Calculated properties

* amorphous SiO2 with 4.1 OH per nm², O atom (in ClH2OSi; bonded to H and Si; donating an H bond to O) of the adsorbed product of the step O-SiHCl2* + H2O → O-SiHCl(OH)* + HCl (earlier: SiHCl3 binds at O-H and loses Cl as HCl), coverage 0.69 per nm²: HSE06 ΔSCF on r2SCAN+rVV10 geometries (remark: not checked against measurements; one small patch, and a learned potential made the glass; the surface is metastable, as it has a lower form; the product may have lower forms) O 1s binding energy shift relative to O bonded to 2 H in gas-phase H$_{2}$O -1.65 eV
* InGaZnO4 in P2/m, N on O's site, with its cations ordered, on the O site with 2 Ga + 2 Zn neighbours at a mean 2.03 Å, net spin 1 μB at charge 0 and 0 μB at charge -1: HISS total mass-weighted distortion ΔQ (0/-1) 3.74 amu^½ Å, largest atomic displacement between the 0 and -1 charge states 0.25 Å